Calculated properties

LC-ωPBE predicts that V_O defect in the interface region of a-La2O3 on a-SiO2 (1.2 Å into the amorphous SiO2 from interface 1, total charge 0, reaction: Si-Si + a free H atom → Si• + H-Si, or a bridge of H) (remark: one path at one site in one model; not checked against measurements) has a barrier for the forward reaction of 0.08 eV, a reverse energy barrier of 1.28 eV and an energy of the final state relative to the initial state of -1.20 eV. r2SCAN ΔSCF on r2SCAN+rVV10 geometries gives a Cl atom (in ClMoO2; bonded to Mo) of reacted MoO2Cl2 (split into ClMoO2 (on O and Y) and Cl (on Y)) on fluorinated bixbyite Y2O3(111) with a bridging fluorine density of 3.1 × 10¹⁴ cm⁻² (adsorbed at an areal density of 0.52/nm²) (remark: not checked against measurements; other products may be lower) a Cl 2p3/2 XPS chemical shift referenced to the Cl atom bonded to Mo in the free MoO2Cl2 molecule of -1.71 eV, an initial-state contribution to the chlorine 2p3/2 chemical shift from chlorine bonded to molybdenum in MoO2Cl2 vapour of -0.68 eV and a screening contribution to the Cl 2p3/2 binding energy shift with respect to Cl bound to Mo in gaseous MoO2Cl2 of -1.03 eV. RPBE gives one Ru atom coadsorbed with 0.25 monolayer of O on Ir(111) (remark: not checked against measurements; the adatom is metastable, as it's lower once it enters or rearranges the surface; it may sink or react before it hops; the added element's arrangement is assumed) a lowest-barrier direction's hop activation energy of 1.548 eV. PBEsol on HSE06 geometries predicts that Hg at the Si position in 4H-SiC (P6_3mc) (4H host, spin-1 center with charge 0 at the hexagonal silicon site, roughly Cs symmetric) has a total net spin on carbon atoms of 1.62 electrons, a total net spin on mercury atoms of 0.20 electrons and a total net spin on silicon atoms of 0.17 electrons. PBEsol on r2SCAN geometries predicts that the recoil ejection of SiO2(OH)2 from the surface of Si0.5Ge0.5(100)-(2 × 1) with singly H-capped dimer atoms and 13.1 × 10¹⁴ cm⁻² of added O (kick along the outward normal to the group SiO2(OH)2 as a whole with ligands that it shared with its neighbours, which has 1 O-Ge and 1 O-Si bonds to the surface and whose Si lies 1.80 Å below the highest atom, 1.22 nm² cell at 0 K) (remark: not checked against measurements) has an unrelaxed binding energy of SiO2(OH)2 (cost of removal as a neutral unit, all atoms fixed) of 10.24 eV. rev-vdW-DF2 predicts that Cl(ads) on NiSi2(111) (Si termination, H precoverage 7.8 nm⁻²) (periodic surface cell of 1.15 square nanometres) (remark: this method missed its lab check on clean surfaces) has an adsorption energy E_ads (negative = bound) of -3.12 eV and a shift in adsorption energy vs. the clean surface (positive if weaker) of 0.45 eV. rev-vdW-DF2 predicts that cyclo[CCHCHCHCH]* → CHCHCHCHC* on Si-terminated Mo5Si3(110) (remark: not checked against measurements) has a reaction energy with each species adsorbed separately of 0.01 eV. r²SCAN predicts that SrF2 (Fm-3m) (fluorite-type structure, in shear on (001) along [100], other stresses relaxed) has a Cauchy shear stress τ under 21% shear deformation of 6.80 GPa and a Cauchy shear stress τ under 24.5% shear deformation of 7.80 GPa. r2SCAN+rVV10 gives a Hf atom (bonded to 6 C and 2 Cl, and to 2 O of the surface) of intact adsorbed HfCp2Cl2 on hydroxylated monoclinic ZrO2(-111), with 4.5 bridging OH per nm² (coverage 0.75 per nm²) (remark: partly dissociated, with a bond stretched by over 18%; at best metastable, as a reacted form is lower; a bond of the surface opens) a shortest Hf–C bond length of 2.42 Å, a largest bonded Hf–C distance of 2.54 Å, a shortest Hf–Cl bond length of 2.49 Å, a largest bonded Hf–Cl distance of 2.62 Å, a closest Hf–O contact distance to the surface of 2.14 Å and a length of the longest bond from hafnium to surface oxygen of 2.23 Å. HSE06-D3(BJ)//r2SCAN+rVV10 predicts that the reaction O-TiCl3* + H2O → O-TiCl2(OH)* + HCl (co-reactant's ligand exchange; following O-H* + TiCl4 → O-TiCl3* + HCl; the grafted Ti is bonded to two O and one OH of the surface) on a-Ta2O5 at a surface coverage of 4.7 OH/nm² (computational cell spanning 1.27 nm^2) (remark: one patch of a glass that a learned potential made) has a calculated band gap of the thin slab before the reaction step (surface states included) of 4.32 eV, an E_HOMO − E_vac of the slab before the reaction step of -8.50 eV, a slab ε_LUMO referenced to the vacuum level (before reaction) of -4.18 eV, a calculated HOMO–LUMO gap of the thin slab after reaction (including surface states, any gaseous by-product removed) of 4.49 eV, a post-reaction HOMO level of the slab relative to E_vac (any gaseous by-product removed) of -8.50 eV and a slab LUMO energy relative to vacuum after the reaction step (any gaseous product removed) of -4.01 eV. ωB97M-V//ωB97X-D3(BJ) gives gaseous SbO2(OH) (name: hydroxodioxoantimony) a portion of the geometry-optimised anion's extra-electron orbital falling outside the shells occupied in the free atoms of 5 %. r2SCAN+rVV10 gives monoclinic (P21/c) ZrO2 with La on 6.25% of the cation sites and Nb on 6.25% of the cation sites (clamped to the polar phase's (001) plane at -2% biaxial strain, in its own lowest orientation, one quasi-random Zr28La2Nb2O64 cell) a mean bond length at La sites of 2.340 Å. RPBE//rev-vdW-DF2 gives the reaction Rh(EtCp)(chd)* + H* → Rh(chd)* + EtCpH* on Rh(211) (EtCpH: 1-ethylcyclopentadiene, chd: 1,3-cyclohexadiene) (remark: this method puts whole depositions too far uphill; an adsorbate's ring lies on the surface, and has nearly left its metal) a reaction energy with each species adsorbed separately of -1.70 eV. LAK ΔSCF on r2SCAN geometries gives an O atom (bonded to 1 Ti at 2.04 Å and 2 Hf at 2.04 to 2.08 Å; 2.4 Å from the defect's centre; 2.2 Å into the amorphous HfO2 from the electrode's outer plane) at interstitial H (0.9 Å outside the electrode's outer plane) in a stack of amorphous HfO2 between Ti3AlC(001) electrodes (remark: atoms' shifts narrowly missed their lab check; one small model of the interface; the stack's own moments are left out; the oxide's binding energies are probably too high) an O 1s XPS peak position in binding energy (EF = 0, calibrated to one measured peak) of 531.05 eV. r2SCAN+rVV10 predicts that NbCl5 adsorbed on H-terminated Si(111), with one H on each top Si atom (adsorbed without dissociation, 0.87/nm²) has a net charge of the adsorbed species by Bader partitioning of -0.07 e and a vacuum level shift upon adsorption of 0.13 eV. r²SCAN gives an O atom (bonded to 2 In, 1 Ga and 1 Zn; to 2 In and 1 Zn without the defect; 2.64 Å from the defect) at an O vacancy with one H 2.9 Å away (charge -1; as H on metal; the missing O was bonded to 2 Ga and 1 Zn; the metals nearest to the vacant site are In at 2.1 Å, In at 2.1 Å, Zn at 2.2 Å, Zn at 3.3 Å and Ga at 3.4 Å) in amorphous oxide with a metal composition of In:Ga:Zn = 2:1:2 (remark: such values missed their lab check; a learned potential made the glass; it may ionize in a larger cell; metals trap two of the electrons, and in HSE06 such forms are almost never as stable as charge +1; includes a lasting rearrangement of the glass) a nuclear quadrupole coupling constant C_Q of ¹⁷O of -2.20 MHz and a ηQ of 0.86. r²SCAN predicts that an In atom (bonded to 5 O and 1 H; to 5 O without the defect; 1.96 Å from the defect) at an O vacancy holding two H (charge 0; as one H on metal and a hydroxyl; the missing O was bonded to 3 In; nearest metals In at 2.0 Å, In at 2.2 Å, In at 2.3 Å, Zn at 3.0 Å and In at 3.2 Å) in a-InGaZnO4 (remark: not checked against measurements; a learned potential made the glass; includes a lasting rearrangement of the glass; with the core hole its sign may differ) has an In 1s binding energy shift in the initial-state approximation, relative to the In mean in the pristine film of 0.15 eV and a change in the atom's initial-state In 1s binding energy on introducing the defect of 0.68 eV. r2SCAN ΔSCF on HSE06 geometries predicts that an As atom (bonded to 1 Al at 2.38 Å, 1 As at 2.48 Å and 2 Ga at 2.48 to 2.53 Å; 2.5 Å from the defect's centre; 1.4 Å into the GaAs from the interface) at an As dangling bond (backed by two Ga and one As) (charge -1; 1.2 Å into the GaAs from the interface) in a stack of Al2O3 on arsenic-terminated (001) GaAs (remark: atoms' shifts narrowly missed their lab check; one small model of the interface) has an As 3d binding energy minus its average over interior sites of the GaAs without the defect of -0.05 eV. B3LYP-D4/C-PCM with no outer waters predicts that [WO3(C3H4O3)]2- (solvent: water) (distorted trigonal bipyramidal, singlet, ligand bound by 1 alcohol O and 1 carboxyl O; ligand, in any protonation state: L-lactate) has an E_ZPE of 212.4 kJ/mol and a W coordination number of 5. LAK on r2SCAN geometries predicts that the P63mc phase of ZnO incorporating 2.6×10²¹ Ge atoms per cm³ in place of 6.25% of its Zn atoms (periodic array of neutral dopants, undoped r2SCAN lattice, site symmetry m, no SOC) (remark: not checked against measurements) has a shift on doping of the fourth-lowest level into which the valence band edge splits of 0.284 eV and a spectral weight of the fourth-lowest level into which the valence band edge splits of 9 %. a collision-limit estimate on CCSD(T)//PBE0-D3(BJ) gives the gas-phase reaction Ir(C5Me5)(CO)2 → Ir(CO)2 + C5Me5 (remark: not checked against measurements; spin-orbit coupling is treated only roughly) a log10(k∞,max/s⁻¹) at 200 °C of -25.1, a log10(k∞,max/s⁻¹) at 300 °C of -17.4 and a log10(k∞,max/s⁻¹) at 400 °C of -12.0. r2SCAN+rVV10 predicts that Si2H6 on an isolated monolayer of WS2 (adsorbed without dissociation, 0.72/nm²) (remark: not checked against measurements) has an adsorption energy (negative if bound) of -0.27 eV. HISS predicts that a Si dangling bond (backed by two N and one O) near the interface of Si4O5N2 on Si(001) (1.9 Å into the amorphous Si4O5N2 from interface 1, total charge 0, reaction: Si• + HF → Si-F + H) (remark: one path at one site in one model; the bonds that change differ from those named; may include a change elsewhere in the stack; not checked against measurements) has a ΔE(∞), reactants and products each at infinite separation of -0.89 eV. PBEsol on rescaled r2SCAN geometries predicts that a freestanding (112) thin film (t = 0.66 nm) of NbP (I4_1md) (thickness: 6 atomic layers, non-equivalent faces, top termination: Nb, top-side adsorbate: O (ordered, 3.4 atoms/nm²), T = 300 K, J ∥ [11-1]) (remark: not checked against measurements; for the clean film: functionals differ widely on its moments) has a ballistic conductance normalised by that of the bare film for the same transport direction of 0.633.